compound & case & functional & remark & result \\
\hline
Si3H8* → SiH3SiH2* + SiH3* on the (111) face of NiSi, Ni/Si-terminated, with 1.9 acac nm⁻² preadsorbed & 1.54 nm² cell, acac: acetylacetonate & harmonic transition-state theory on optB88-vdW//rev-vdW-DF2 & the same calculation in rev-vdW-DF2 missed its lab check on clean surfaces' barriers; the surface itself rearranges; only an estimate, as no saddle converged & log10 of the reverse reaction rate per site in s⁻¹ at unit coverages and 300 °C -7.8; log₁₀ of the reaction probability per gas-surface collision at 300 °C, without blocking by the layer -10.3 \\
the reaction CH3CH2OH* → CH3CH2O* + H* on Mo(110) precovered with 8.9 Cl per nm² & 1.12 nm² cell & harmonic transition-state theory on optB88-vdW//rev-vdW-DF2 & the same calculation in rev-vdW-DF2 missed its lab check on clean surfaces' barriers; the layer rearranges into a higher form than its reference, and a lower one may exist & log10 of the reverse reaction rate per site in s⁻¹ at unit coverages and 300 °C 2.5 \\
Si2H6(ads) → SiH3SiH2(ads) + H(ads) on WSi2(112) (tetragonal, Si termination, Cl precoverage 8.0 nm⁻²) & cell cross-section 1.24 nm^2 & harmonic transition-state theory on optB88-vdW//rev-vdW-DF2 & the same calculation in rev-vdW-DF2 missed its lab check on clean surfaces' barriers; the surface itself rearranges; the layer rearranges into a lower form than its reference; the layer rearranges into a higher form than its reference, and a lower one may exist; the layer has a lower arrangement that the search missed; the saddle has no imaginary mode on a rigid slab; may include a further rebuilding of the surface & log10 of the reverse reaction rate per site in s⁻¹ at unit coverages and 300 °C 9.8 \\
SiH2Cl2(ads) → SiHCl2(ads) + H(ads) on Si-terminated RhSi(011), MnP structure with axes b < a < c, at an Cl precoverage of 8.8 nm⁻² & cell cross-section 1.58 nm^2 & harmonic transition-state theory on optB88-vdW//rev-vdW-DF2 & the same calculation in rev-vdW-DF2 missed its lab check on clean surfaces' barriers; the layer rearranges into a higher form than its reference, and a lower one may exist; an adsorbed state may be short-lived & log10 of the reverse reaction rate per site in s⁻¹ at unit coverages and 300 °C 3.8 \\
reaction NiCp(NO)* + H* → Ni(NO)* + CpH* on Al-terminated Ni2Al3(10-11) & - & harmonic transition-state theory on rev-vdW-DF2 & this method missed its lab check on barriers; a ligand is bound by another atom than usual; probably too high; only an estimate, as no saddle converged & log10 of the reverse reaction rate per site in s⁻¹ at unit coverages and 300 °C -6.6 \\
the reaction SiHI2* → SiI2* + H* on Si-terminated Mo3Si(110) precovered with 5.9 O per nm² & 1.35 nm² cell & harmonic transition-state theory on r²SCAN+rVV10//rev-vdW-DF2 & the same calculation in rev-vdW-DF2 missed its lab check on clean surfaces' barriers; the layer rearranges into a higher form than its reference, and a lower one may exist; an adsorbed state may be short-lived & log10 of the reverse reaction rate per site in s⁻¹ at unit coverages and 300 °C 10.1 \\
elementary step Ru(chd)(CO)3(ads) → Ru(cyclo[CH2CHCHCHCHCH])(CO)3(ads) + H(ads) on CO-precovered Ru(10-15) (5.9 CO/nm²) & 1.69 nm² cell, chd: 1,3-cyclohexadiene & harmonic transition-state theory on r²SCAN+rVV10//rev-vdW-DF2 & the same calculation in rev-vdW-DF2 missed its lab check on clean surfaces' barriers; an adsorbate's ring lies on the surface, and has nearly left its metal; an adsorbed state may be short-lived; the barrier may be far too high, as the path may not begin at the reactant's lowest pose & log10 of the reverse reaction rate per site in s⁻¹ at unit coverages and 300 °C -10.8 \\
reaction ZrCp2Cl2* + AlCl2* → ZrCp2Cl* + AlCl3* on Al-terminated D023-ZrAl3(110) & - & harmonic transition-state theory on optB88-vdW//rev-vdW-DF2 & the same calculation in rev-vdW-DF2 missed its lab check on barriers & log10 of the reverse reaction rate per site in s⁻¹ at unit coverages and 300 °C 9.1 \\
reaction AlH(CH3)2* → AlH(CH3)* + CH3* on Al-terminated Al3Ta(110) precovered with 8.6 CH3O per nm² & cell cross-section 1.4 nm^2 & harmonic transition-state theory on rev-vdW-DF2 & this method missed its lab check on clean surfaces' barriers; the surface itself rearranges; the layer rearranges into a lower form than its reference; an adsorbed state may be short-lived; the layer rearranges into a higher form than its reference, and a lower one may exist; the layer has a lower arrangement that the search missed; only an estimate, as no saddle converged & log10 of the reverse reaction rate per site in s⁻¹ at unit coverages and 300 °C 2.8 \\
Si3H8* → SiH3SiH2SiH2* + H* on Si-terminated C54-TiSi2(111) with 5.9 I/nm² preadsorbed & cell cross-section 1.36 nm^2 & harmonic transition-state theory on rev-vdW-DF2 & this method missed its lab check on clean surfaces' barriers; the surface itself rearranges; an adsorbed state may be short-lived; the layer has a lower arrangement that the search missed; the layer rearranges into a higher form than its reference, and a lower one may exist & log10 of the reverse reaction rate per site in s⁻¹ at unit coverages and 300 °C 3.8 \\
surface reaction Si3H8* → SiH3SiHSiH3* + H* on silicon-terminated TaSi2(10-12) precovered with 3.9 N(CH3)2/nm² & cell cross-section 1.53 nm^2 & harmonic transition-state theory on RPBE//rev-vdW-DF2 & the surface itself rearranges; the layer rearranges into a higher form than its reference, and a lower one may exist; an adsorbed state may be short-lived; the saddle has no imaginary mode on a rigid slab; the saddle is mainly another motion than the bond's breaking & log10 of the reverse reaction rate per site in s⁻¹ at unit coverages and 300 °C -0.6 \\
reaction H2* → 2 H* on Cl-precovered (7.7 nm⁻²), Al/Co-terminated CoAl(110) & cell cross-section 0.91 nm^2 & harmonic transition-state theory on r²SCAN+rVV10//rev-vdW-DF2 & the same calculation in rev-vdW-DF2 missed its lab check on clean surfaces' barriers; the program warned about an electronic state; the slab's lower magnetic state isn't used & log10 of the reverse reaction rate per site in s⁻¹ at unit coverages and 300 °C -6.9; log₁₀ of the reaction probability per gas-surface collision at 300 °C, without blocking by the layer -10.9 \\
elementary step cyclo[C(CH3)(SiI2)CHCHCHCH]* → cyclo[C(CH3)(SiI)CHCHCHCH]* + I* on ScSi(010) (Sc/Si termination, lattice parameters c < a < b) & - & harmonic transition-state theory on rev-vdW-DF2 & this method missed its lab check on barriers; further bonds break past the saddle & log10 of the reverse reaction rate per site in s⁻¹ at unit coverages and 300 °C 5.3 \\
reaction Ni(iPr-amd)2* → Ni(iPr-amd)* + iPr-amd* on Al-terminated NiAl(100) & iPr-amd: N,N'-diisopropylacetamidinate & harmonic transition-state theory on r²SCAN+rVV10//rev-vdW-DF2 & the same calculation in rev-vdW-DF2 missed its lab check on barriers; the path may rise further; only an estimate, as no saddle converged & log10 of the reverse reaction rate per site in s⁻¹ at unit coverages and 300 °C -42.8; log10 of the probability of reaction per surface impingement from the gas at 300 °C -0.7 \\
breakdown of RuH(PF3) already adsorbed on Al/Ru-terminated RuAl(110) into RuH* and PF3* & - & harmonic transition-state theory on r²SCAN+rVV10//rev-vdW-DF2 & the same calculation in rev-vdW-DF2 missed its lab check on barriers; the saddle has no imaginary mode on a rigid slab; the slab's lower magnetic state isn't used & log10 of the reverse reaction rate per site in s⁻¹ at unit coverages and 300 °C 11.9 \\
the reaction SiH3CH3* → SiH2CH3* + H* on Si-terminated tetragonal MoSi2(112) precovered with 3.6 (Cp) per nm² & 1.65 nm² cell & harmonic transition-state theory on RPBE//rev-vdW-DF2 & the layer rearranges into a higher form than its reference, and a lower one may exist; the search may have missed a lower arrangement of the layer & log10 of the reverse reaction rate per site in s⁻¹ at unit coverages and 300 °C 4.3; log₁₀ of the reaction probability per gas-surface collision at 300 °C, without blocking by the layer -20.1 \\
O3(ads) → O2(ads) + O(ads) on Rh(211) at a CH2CHCH2 precoverage of 2.8 nm⁻² & cell cross-section 1.07 nm^2 & harmonic transition-state theory on optB88-vdW//rev-vdW-DF2 & the same calculation in rev-vdW-DF2 missed its lab check on clean surfaces' barriers; the layer rearranges into a higher form than its reference, and a lower one may exist; no saddle, as the path falls straight to the products & log10 of the reverse reaction rate per site in s⁻¹ at unit coverages and 300 °C -8.7; log₁₀ of the reaction probability per gas-surface collision at 300 °C, without blocking by the layer 0.0 \\
the reaction Si2H6* → SiH3SiH2* + H* on Si-terminated PtSi(011) (axes b < a < c) precovered with 17.7 Pt per nm² & 1.58 nm² cell & harmonic transition-state theory on optB88-vdW//rev-vdW-DF2 & the same calculation in rev-vdW-DF2 missed its lab check on clean surfaces' barriers; a pose with a barely broken bond is lower; an adsorbed state may be short-lived; no saddle, as the path falls straight to the products; may be too fast, as any rise to the separated fragments isn't counted; a reactant or product has no intact minimum & log10 of the reverse reaction rate per site in s⁻¹ at unit coverages and 300 °C 0.7 \\
the reaction SiH3CH3* → CH3* + SiH3* on Si-terminated CoSi2(111) precovered with 1.3 iPr-amd per nm² & 1.49 nm² cell, iPr-amd: N,N'-diisopropylacetamidinate & harmonic transition-state theory on RPBE//rev-vdW-DF2 & - & log10 of the reverse reaction rate per site in s⁻¹ at unit coverages and 300 °C -10.7; log₁₀ of the reaction probability per gas-surface collision at 300 °C, without blocking by the layer -30.5 \\
the reaction SiHCl3* → SiHCl2* + Cl* on Ru/Si-terminated CsCl-type RuSi(110) precovered with 2.1 tmm per nm² & 0.97 nm² cell, tmm: trimethylenemethane & harmonic transition-state theory on rev-vdW-DF2 & this method missed its lab check on clean surfaces' barriers & log10 of the reverse reaction rate per site in s⁻¹ at unit coverages and 300 °C -3.9; log₁₀ of the reaction probability per gas-surface collision at 300 °C, without blocking by the layer -5.5 \\
reaction Cu(CH3)* + H* → Cu* + CH4* on Al/Cu-terminated η2-CuAl(001) (axes b < c < a) & - & harmonic transition-state theory on optB88-vdW//rev-vdW-DF2 & the same calculation in rev-vdW-DF2 missed its lab check on barriers & log10 of the reverse reaction rate per site in s⁻¹ at unit coverages and 300 °C 2.7 \\
the reaction CH* → C* + H* on Al/Cu-terminated θ-CuAl2(101) & - & harmonic transition-state theory on optB88-vdW//rev-vdW-DF2 & the same calculation in rev-vdW-DF2 missed its lab check on barriers; the surface itself rearranges & log10 of the reverse reaction rate per site in s⁻¹ at unit coverages and 300 °C 4.6 \\
the reaction TiCp(NH)Cl3* → TiCpCl3* + NH* on N/Ti-terminated TiN(100) & - & harmonic transition-state theory on RPBE//rev-vdW-DF2 & an adsorbed state has a lower form, perhaps behind a barrier & log10 of the reverse reaction rate per site in s⁻¹ at unit coverages and 300 °C 6.4 \\
Si2H6* → 2SiH3* step on Si-terminated NiSi2(111) + 15.6 Ni/nm² & cell cross-section 1.15 nm^2 & harmonic transition-state theory on optB88-vdW//rev-vdW-DF2 & the same calculation in rev-vdW-DF2 missed its lab check on clean surfaces' barriers; the surface itself rearranges & log10 of the reverse reaction rate per site in s⁻¹ at unit coverages and 300 °C 2.2; log10 of the probability of reaction per surface impingement from the gas at 300 °C 0.0 \\
the reaction N2O* → N2* + O* on Ir(111) precovered with 9.7 O per nm² & 1.03 nm² cell & harmonic transition-state theory on RPBE//rev-vdW-DF2 & the layer rearranges into a higher form than its reference, and a lower one may exist; the search may have missed a lower arrangement of the layer & log10 of the reverse reaction rate per site in s⁻¹ at unit coverages and 300 °C -7.9; log₁₀ of the reaction probability per gas-surface collision at 300 °C, without blocking by the layer -16.5 \\
reaction I2* → 2 I* on N-terminated ε-TaN(10-11) & - & harmonic transition-state theory on RPBE//rev-vdW-DF2 & no saddle, as the path falls straight to the products; a reactant or product has no intact minimum & log10 of the reverse reaction rate per site in s⁻¹ at unit coverages and 300 °C -22.6 \\
the reaction Si2Cl6* → 2 SiCl3* on Ni-terminated δ-Ni2Si(100) (axes b < a < c) precovered with 13.4 Si per nm² & 1.05 nm² cell & harmonic transition-state theory on optB88-vdW//rev-vdW-DF2 & the same calculation in rev-vdW-DF2 missed its lab check on clean surfaces' barriers; the surface itself rearranges; a lower path, on which other bonds change too, may exist; only an estimate, as no saddle converged & log10 of the reverse reaction rate per site in s⁻¹ at unit coverages and 300 °C -7.6 \\
the reaction PtO(Cp)* → PtO* + (Cp)* on Pt(111) & - & harmonic transition-state theory on rev-vdW-DF2 & this method missed its lab check on barriers & log10 of the reverse reaction rate per site in s⁻¹ at unit coverages and 300 °C 4.3 \\
reaction W(C2H5)Br4* + H* → WBr4* + C2H6* on the W(110) surface & - & harmonic transition-state theory on r²SCAN+rVV10//rev-vdW-DF2 & the same calculation in rev-vdW-DF2 missed its lab check on barriers; only an estimate, as no saddle converged; a reactant or product has no intact minimum & log10 of the reverse reaction rate per site in s⁻¹ at unit coverages and 300 °C -0.7 \\
reaction Ti(CH3)Cp2* → Ti(CH3)(Cp)* + (Cp)* on Si/Ti-terminated Ti5Si3(0001) & - & harmonic transition-state theory on optB88-vdW//rev-vdW-DF2 & the same calculation in rev-vdW-DF2 missed its lab check on barriers; the program warned about an electronic state; an earlier saddle may be higher & log10 of the reverse reaction rate per site in s⁻¹ at unit coverages and 300 °C 4.5 \\